{"formula": "aluminum nitride", "case": "Ta_Al, charge 0, spin 1, about C3v symmetry, nucleus: Al with 4 N at 1.87 to 1.91 Å, 3.31 Å from the atom with the most spin, mean of 3 alike", "xc": "HSE06 hybrid DFT", "remark": "the isotropic part lacks core polarization", "principal ²⁷Al hyperfine value (smallest in size) [MHz]": 7.10, "principal ²⁷Al hyperfine value (middle in size) [MHz]": 7.26, "principal ²⁷Al hyperfine value (largest in size) [MHz]": 8.97}
{"formula": "α-alumina", "sg": "R3̄c, #167", "case": "Mo_Al, charge 0, spin 3/2, about C3 symmetry, nucleus: Al with 6 O at 1.84 to 2.02 Å, 2.7 Å from the atom with the most spin", "xc": "HSE06 hybrid DFT", "remark": "the isotropic part lacks core polarization", "principal ²⁷Al hyperfine value (smallest in size) [MHz]": -0.85, "principal ²⁷Al hyperfine value (middle in size) [MHz]": -3.01, "principal ²⁷Al hyperfine value (largest in size) [MHz]": -3.01}